Computed values

DD-r2SCAN gives an interstitial F atom adjacent to a substitutional Te dopant (F$_{i}$–Te$_{Si}$) in Si (energetically preferred configuration in each charge state) a (0/1+) CTL above the VBM of 1.07 eV, a dε(+1/0)/dP, referenced to the VBM of -11 meV/GPa and a d[E$_C$ − ε(+1/0)]/dP of -6 meV/GPa. r²SCAN gives Ir substituting for Si (IrSi) in 3C-CSi (#216) (energetically preferred configuration in each charge state) (remark: not checked against measurements) a (0/1+) CTL above the VBM of 1.53 eV, a dε(+1/0)/dP, referenced to the VBM of 3 meV/GPa and a d[E$_C$ − ε(+1/0)]/dP of -6 meV/GPa. HSE predicts that the C–vacancy pair (VGe–CGe) in Ge (total magnetic moment 0 μB for q = 0 and 1 μB for q = -1) (remark: the spin is unsure; may be a broken-symmetry spin state) has an acceptor ionization energy (1-/0) of 0.16 eV and a (1-/0) CTL below the CBM of 0.63 eV. DD-RSH-CAM gives Au substituting for Ge (AuGe) in zinc-blende GeSi (#216) (remark: spin-orbit coupling matters here, and is left out; less sure for a partly filled d or f shell) a (0/1+) CTL above the VBM of 0.19 eV, a donor ionization energy (0/1+) of 0.82 eV, an acceptor ionization energy (1-/0) of 0.50 eV and a (1-/0) CTL below the CBM of 0.51 eV. r2SCAN+rVV10 with HSE06 band edges predicts that B substituting for S (BS) in Ge$_4$SSe$_3$ (#2) (alloy with ordered site occupancies) has a (1-/1+) CTL above the VBM of 0.26 eV, a (1-/1+) CTL below the CBM of 1.20 eV, a (2-/1-) CTL above the VBM of 0.70 eV, a (2-/1-) CTL below the CBM of 0.75 eV, a (3-/2-) CTL above the VBM of 0.96 eV and a (3-/2-) CTL below the CBM of 0.49 eV. dielectric-dependent range-separated hybrid r2SCAN gives substitutional OH at the S site in a freestanding GaS monolayer (remark: such values missed their lab check) a (0/1+) CTL above the VBM of 2.47 eV, a donor ionization energy (0/1+) of 1.83 eV, an ε(+1/0) vs. vacuum of -4.87 eV, an acceptor ionization energy (1-/0) of 2.67 eV, a (1-/0) CTL below the CBM of 1.63 eV and an ε(0/-1) vs. vacuum of -4.67 eV. DD-RSH-CAM predicts that vanadium substituting for In in InP (remark: less sure for a partly filled d or f shell; a charge may not be stable; this method missed its lab check) has an acceptor ionization energy (1-/0) of 1.44 eV and a (1-/0) CTL below the CBM of 0.01 eV. r2SCAN with HSE06 band edges gives Se substituting for O (SeO) in hexagonal La$_2$O$_3$ (substitutional site 1a, first coordination shell 6 × La and 6 × O, average site-to-neighbour distance 2.94 Å) (remark: not converged with the cell's size; r2SCAN misplaces the host's 4f levels; the host's gap may be too narrow) an acceptor ionization energy (1-/0) of 4.85 eV and a (1-/0) CTL below the CBM of 0.44 eV. r2SCAN+rVV10 + SOC gives free-standing InSe monolayer with Zn at the In site (remark: such values missed their lab check) a (0/1+) CTL above the VBM of 0.23 eV, a donor ionization energy (0/1+) of 1.82 eV, an ε(+1/0) vs. vacuum of -6.01 eV, an acceptor ionization energy (1-/0) of 0.87 eV, a (1-/0) CTL below the CBM of 1.18 eV and an ε(0/-1) vs. vacuum of -5.37 eV. DD-RSH-CAM + a hydrogenic model with r2SCAN's band mass gives Zn substituting for In (ZnIn) in InSb (remark: an unsure finite-size correction; spin-orbit coupling matters here, and is left out; this method missed its lab check) an acceptor ionization energy (1-/0) of 0.02 eV and a (1-/0) CTL below the CBM of 0.42 eV. Experimentally, InSb (F-43m) has a defect level above the valence band of 0.18 kcal/mol (for Zn, acceptor). Experimentally, InSb (zincblende, F-43m) has a defect level above the valence band of 9.86 meV (for Zn, acceptor). r2SCAN with HSE06 band edges gives interstitial Mo in Pb2ZrTiO6 (R3m) (remark: a lower state may be missing; less sure for a partly filled d or f shell; a charge may not be stable; the host's gap is unsure) a (4+/5+) CTL above the VBM of 1.75 eV, a (4+/5+) CTL below the CBM of 2.13 eV, a (3+/4+) CTL above the VBM of 1.95 eV and a (3+/4+) CTL below the CBM of 1.93 eV. G0W0 from r2SCAN + r2SCAN relaxation energies gives Be on Si's site in β-Si3N4 (P63/m) (remark: the host's gap may be too narrow; not converged with the cell's size; not checked against measurements) a (2-/1-) CTL above the VBM of 1.75 eV. HISS gives Nb on Si's site in α-quartz SiO2 (P3221) (net spin 2 μB at charge -1 and 1 μB at charge -2) (remark: this method missed its lab check) a (2-/1-) CTL above the VBM of 8.33 eV and a (2-/1-) CTL below the CBM of 0.64 eV. HSE predicts that an interstitial Fe atom (Fe$_{i}$) in β-MoSi$_2$ (#180) (remark: an unsure finite-size correction; a lower state may be missing; less sure for a partly filled d or f shell; this method missed its lab check) has a (2-/1-) CTL above the VBM of 0.22 eV and a (2-/1-) CTL below the CBM of 0.32 eV. r2SCAN+rVV10 predicts that Bi_W point defect in suspended monolayer 2H-WS$_2$ (remark: such values missed their lab check) has a (0/1+) CTL above the VBM of 0.04 eV, a donor ionization energy (0/1+) of 1.94 eV, an ε(+1/0) vs. vacuum of -5.92 eV, an acceptor ionization energy (1-/0) of 0.96 eV, a (1-/0) CTL below the CBM of 1.01 eV and an ε(0/-1) vs. vacuum of -4.99 eV. dielectric-dependent range-separated hybrid r2SCAN gives F adatom on freestanding monolayer 1T-HfS$_2$ (remark: the same atoms are lower as another defect; such values missed their lab check) a (1-/1+) CTL above the VBM of 0.77 eV, a (1-/1+) CTL below the CBM of 2.28 eV and an ε(+1/-1) vs. vacuum of -6.72 eV.